[PET-OMat-S (machine-learned potential)] InHf4MgN2 (11-20) (space group No. 187), thickness t = 6.4 Å: E_surf = 1.7 J/m²
[HISS] Y3PdCu2 (space group P4/mmm), (110) surface, 9.7 Å film (remark: doubtful: it includes the strain energy of another functional's geometry): E_surf = 1.1 J/m²
[MS0] CuBaSF (100) (space group No. 129), thickness t = 16.1 Å (remark: doubtful: it includes the strain energy of another functional's geometry): E_surf = 0.4 J/m²
[r²SCAN] FeRuTi6 (100) (space group No. 139), thickness t = 8.5 Å: E_surf = 2.0 J/m²
[r²SCAN] Cu2HgGeS2Se2 (space group Fmm2), (110) surface, 8.4 Å film: E_surf = 0.6 J/m²
[HISS+SOC] AuIr2Si2 (101) (space group No. 139), thickness t = 10.4 Å (remark: doubtful: it includes the strain energy of another functional's geometry): E_surf = 2.3 J/m²
[GGA-PBEsol] CdO (space group I4/m), (101) surface, 10.4 Å film: E_surf = 0.5 J/m² [measured: CdO (Fm-3m): mean surface energy = 0.5 J/m² (rough surface enthalpy from heat of dissolution of powder, heat of solution calorimetry)]
[HSE] NiPdF6 (11-20) (space group No. 148), thickness t = 12.3 Å: E_surf = 0.7 J/m²
[SevenNet-l3i5 (machine-learned potential)] rutile VO2 (110) (space group No. 136), thickness t = 12.8 Å: E_surf = 0.6 J/m²
[HSE12s] layered MoLiO2 (10-10) (space group No. 166), thickness t = 8.0 Å (remark: doubtful: it includes the strain energy of another functional's geometry): E_surf = 1.5 J/m²
[PET-OMat-S (machine-learned potential)] CuZr8 (100) (space group No. 139), thickness t = 4.7 Å: E_surf = 1.6 J/m²
[HSE] Sn4Rh3 (10-11) (space group No. 166), thickness t = 10.5 Å (remark: doubtful: it includes the strain energy of another functional's geometry): E_surf = 1.0 J/m²